The (100) face of Mg8Pt2Bi3 (Cmmm) (13.4 Å thin film) was studied in HSE06, where its calculated band gap Eg equals 0.00 eV.

Within HSE12, the (010) face of Ta5Co (Cmmm) (13.3 Å thin film) is found to have a calculated band gap Eg of 0.00 eV.

Within PBEsol, the (001) face of MoNi2 (I4/mmm) (16.1 Å thin film) is found to have a calculated band gap Eg of 0.00 eV.

Within HSE12, the (101) face of MgIn2Se4 (I-42m) (20.7 Å thin film) is found to have a calculated band gap Eg of 2.12 eV.

Mg2ZrPb (P4/mmm) was studied in HISS, where its calculated band gap Eg equals 0.00 eV.

The (101) face of La6Sn3O2 (I4/mmm) (14.3 Å thin film) was studied in HSE06, where its calculated band gap Eg equals 0.00 eV.

Sc6MoAs2 (P-62m) was studied in PBEsol, where its calculated band gap Eg equals 0.00 eV.

The (100) face of InGa3AlP5 (Imm2) (7.8 Å thin film) was studied in HSE06, where its calculated band gap Eg equals 1.78 eV.